Task: estimate the DFT-r2SCAN result for an In atom (with a share of the trapped electrons; neighbours O at 2.10, 2.21, 2.34 and 2.41 Å; nearest metal In at 2.98 Å; 2.09 Å from the defect) at an O vacancy holding one H (charge -1; as H on metal; the missing O was bonded to 2 Ga and 1 Zn; nearest metals In at 2.0 Å, In at 2.1 Å, In at 2.4 Å, Ga at 2.8 Å and Ga at 3.5 Å) in InGaZnO<sub>4</sub> with an amorphous structure (remark: a learned potential made the glass; it may ionize in a larger cell; metals trap two of the electrons, and in HSE06 such forms are almost never as stable as charge +1).
Answer: change in atomic-sphere s occupancy Δn<sub>s</sub> (same atom, with the defect minus without) 0.18